First-principles data

Crystal & Space group & Case & Functional & Result \\
\hline
Ge2 Nb2 Pd1 Pt1 & No. 26 & - & HSE06 & density of states within about 0.4 eV of the Fermi level 0.427 states/eV per atom; energy of mixing from NbPtGe and NbPdGe in the Pnma structure -4.918 meV/atom \\
Ag2Cu & P-3m1 & Au substituting for Ag (site 2 of 3), 1 in 24 & PBEsol & substitution energy -0.2 eV \\
S4 Sn1 Te1 & No. 31 & indium at the tellurium position, 1 of 4 replaced & r2SCAN+D3(BJ) & substitution energy -1.8 eV \\
Au2 Pd5 Zn2 & No. 12 & (010)-oriented surface, film thickness 4.0 Å & SG4 & work function 5.0 eV \\